Calculated properties

With DFT (PBE), we obtain for cubic NbRu<sub>2</sub>Ir (space group Fm-3m) a ΔH<sub>f</sub> of 0.14 eV atom⁻¹.